Simulation summary

Crystal	Space group	Theory	Modulus of rigidity (G) [GPa]	Young's modulus (Y) [GPa]
BiCaSc	#129	r²SCAN+rVV10	31	76
ordered Ba0.5Sr0.5PbO3	#26	r²SCAN+rVV10	57	149
LiCrTi2N4	Imma	r²SCAN	183	433
ErGeTi	#129	r²SCAN	62	154
S3Sr2Zn	#62	r²SCAN+rVV10	33	83
Gd8Lu7O24Y	#2	r²SCAN	72	188
N3Y2Zr2	#8	r²SCAN	105	258
Na2NiO4Si	#7	r²SCAN+U	16	46
BiMgSe4Y	#10	r²SCAN+rVV10	30	75
ordered Ba2GeTe2.5Se1.5	#1	r²SCAN+rVV10	14	35
ordered IrSn0.0625Si0.9375	#8	r²SCAN	90	237
GaSn2Bi	R3m	r²SCAN+rVV10	23	59
Fe6CoSi	P4/mmm	r²SCAN+rVV10	91	236
Cu2Rh3Sb	#164	r²SCAN+rVV10	64	175
In5MgZr2	#55	r²SCAN	40	103
Nd2Co3Al9	Cmcm	r²SCAN	78	191
AsPSiZn	#24	r²SCAN	54	133
CoZn4	#198	r²SCAN+rVV10	43	114
ZrIn	P4/mmm	r²SCAN+rVV10	57	145
Cd2CuGaSe4	#82	r²SCAN+rVV10	21	57
CoGe3Lu8O20	#1	r²SCAN	55	134
CaMg4Zn2	#65	r²SCAN	18	47
InTaS2	P-6m2	r²SCAN	32	81
Nb3Si2	P4/mbm	r²SCAN	121	304